Computed values

Q: What does r2SCAN+D3(BJ) give for orthorhombic F6 N1 O2 Pd1 (Cmmm) (at 1.5 GPa)?
A: The density of states within about 0.2 eV of the Fermi level is 0.499 states/eV per atom, the spin polarisation near the Fermi level is -92.11 % and the largest spin moment on one atom is 0.375 μB.

Task: estimate the MS-PBEl result for LaRu (P63/mmc) (remark: doubtful).
Answer: density of states within about 0.2 eV of the Fermi level 0.494 states/eV per atom

Task: estimate the MS-PBEl result for L12 TiPt₃ (Pm3̄m) (at 4 GPa).
Answer: density of states within about 0.2 eV of the Fermi level 0.330 states/eV per atom and mean Fermi velocity 3.086 10⁵ m/s

Task: estimate the r2SCAN+D3(BJ) result for rhombohedral Lu5 N4 (R3̄m) (fixed Sc₅N₄ cell).
Answer: density of states within about 0.2 eV of the Fermi level 0.271 states/eV per atom

Task: estimate the MS1 result for tetragonal Sb1 V1 Zr1 (I4/mmm).
Answer: density of states within about 0.2 eV of the Fermi level 0.584 states/eV per atom

Task: estimate the r2SCAN-L result for orthorhombic Al4 Cu1 Ir2 Pt1 (C222).
Answer: density of states within about 0.2 eV of the Fermi level 0.311 states/eV per atom

Q: What does r2SCAN+rVV10 give for hexagonal As1 Fe3 Ni3 Sb2 (P6̄) (remark: not the ground state)?
A: The density of states within about 0.2 eV of the Fermi level is 0.633 states/eV per atom, the spin polarisation near the Fermi level is -27.12 % and the largest spin moment on one atom is 2.890 μB.

Q: What does LDA give for Zr2PtAl3 (Cmmm)?
A: The density of states within about 0.2 eV of the Fermi level is 0.614 states/eV per atom.

Q: What does HISS+SOC give for tetragonal Mo1 V3 (P4/mmm)?
A: The density of states within about 0.2 eV of the Fermi level is 0.875 states/eV per atom and the mean Fermi velocity is 5.709 10⁵ m/s.

Q: What does TPSS give for tetragonal Cu1 Fe1 N1 (P4/nmm) (at 8 GPa)?
A: The density of states within about 0.2 eV of the Fermi level is 0.955 states/eV per atom, the spin polarisation near the Fermi level is -45.01 % and the largest spin moment on one atom is 2.318 μB.

Q: What does SCAN+rVV10 give for orthorhombic Au1 C2 Y1 (Amm2) (fixed YRhC₂ cell)?
A: The density of states within about 0.2 eV of the Fermi level is 0.221 states/eV per atom and the mean Fermi velocity is 5.484 10⁵ m/s.

Q: What does WC give for ScHfTi2N4 (P2/m)?
A: The density of states within about 0.2 eV of the Fermi level is 0.363 states/eV per atom.

Task: estimate the HISS+SOC result for tetragonal Pt3 Zn1 (I4/mmm).
Answer: density of states within about 0.2 eV of the Fermi level 0.625 states/eV per atom and mean Fermi velocity 3.119 10⁵ m/s

Q: What does PBEsol give for AgAsSe (P-3m1)?
A: The density of states within about 0.2 eV of the Fermi level is 0.382 states/eV per atom, the elastic constant C11 is 53.55 GPa, the elastic constant C12 is 61.02 GPa, the elastic constant C13 is 51.90 GPa, the elastic constant C33 is 99.71 GPa and the elastic constant C44 is 15.39 GPa.

Q: What does PBEsol give for hexagonal In1 Pd2 Sr1 (P6₃/mmc) (+1% axial strain along [112̄0] at fixed cross-section)?
A: The density of states within about 0.2 eV of the Fermi level is 0.480 states/eV per atom, the energy relative to the unstrained cell is 0.755 meV/atom and the uniaxial stress, positive in tension is 1.169 GPa.

Task: estimate the mBEEF result for Hf2ZrSe2Te4 (P3m1) (+1.6% uniaxial strain along [11-20]).
Answer: density of states within about 0.2 eV of the Fermi level 0.146 states/eV per atom

Task: estimate the rMS-RPBEl result for tetragonal Ba1 Cu2 Sr1 (P4/mmm).
Answer: density of states within about 0.2 eV of the Fermi level 0.787 states/eV per atom and mean Fermi velocity 4.479 10⁵ m/s

Q: What does PBEsol give for HfRhCuSn (F-43m)?
A: The density of states within about 0.2 eV of the Fermi level is 0.307 states/eV per atom, the mean Fermi velocity is 2.971 10⁵ m/s, the shear modulus (Hill average) is 26.33 GPa, the Young's modulus (Hill average) is 75.12 GPa, the elastic constant C11 is 174.7 GPa and the elastic constant C12 is 167.9 GPa.

Q: What does PBEsol give for tetragonal La4 Sc1 (I4/m)?
A: The density of states within about 0.2 eV of the Fermi level is 1.573 states/eV per atom, the shear modulus (Hill average) is 19.39 GPa, the Young's modulus (Hill average) is 48.25 GPa, the elastic constant C11 is 52.24 GPa, the elastic constant C12 is 19.96 GPa and the elastic constant C13 is 22.50 GPa.

Task: estimate the WC result for tetragonal Ga1 Ti1 Zr2 (P4/mmm).
Answer: density of states within about 0.2 eV of the Fermi level 0.871 states/eV per atom and mean Fermi velocity 2.782 10⁵ m/s

Q: What does LDA give for cubic Cd1 Pt3 (Pm3̄m)?
A: The density of states within about 0.2 eV of the Fermi level is 0.883 states/eV per atom and the mean Fermi velocity is 4.471 10⁵ m/s.

Q: What does PBEsol+U give for rhombohedral Ni1 O3 Y1 (R3̄c)?
A: The density of states within about 0.2 eV of the Fermi level is 0.335 states/eV per atom.

Task: estimate the WC result for HfPd2Cu (I4/mmm).
Answer: density of states within about 0.2 eV of the Fermi level 0.375 states/eV per atom and mean Fermi velocity 5.395 10⁵ m/s

Q: What does HSEsol give for cubic Li3 Zn1 (Pm3̄m) (fixed ZnAg₃ cell)?
A: The density of states within about 0.2 eV of the Fermi level is 0.352 states/eV per atom and the mean Fermi velocity is 8.916 10⁵ m/s.